Calculated properties

Compound; Symmetry; Functional; Remark; ΔE_mix vs. Fm-3m La and Fm-3m Y [meV per atom]
La3Y; Pm-3m; LDA; doubtful; 4.917